Crystal & Space group & Functional & low-frequency dielectric constant \\
\hline
monoclinic IrP₂ & P2₁/c & r2SCAN & 20.3 \\
orthorhombic N₃PSr₂ & Cmce & r2SCAN & 15.1 \\